At the rev-vdW-DF2 level, rhombohedral CdAlSbTe (R3m, #160) shows a ρ$_{calc}$ of 5.02 g/cm3 and a ΔE vs. competing phases of 12 meV/atom.
According to HSE06, triclinic Ba$_{17}$GaCr$_{12}$S$_{36}$ (P1, #1) has an atomic volume of 23.7 Å^3/atom.